Calculated properties

[ωB97M-V//ωB97X-D3(BJ)] the gas-phase dissociation MnOF2⁺ → MnOF + F⁺ (remark: not checked against measurements; the double hybrid and the other functionals disagree; spin-contaminated): dissociation energy at 0 K = 9.89 eV
[ωB97M-V//ωB97X-D3(BJ)] gas-phase dissociation ZnH(NMe2)⁻ → ZnH⁻ + NMe2 (remark: not checked against measurements; the ion is at best metastable): dissociation energy at 0 K = 1.87 eV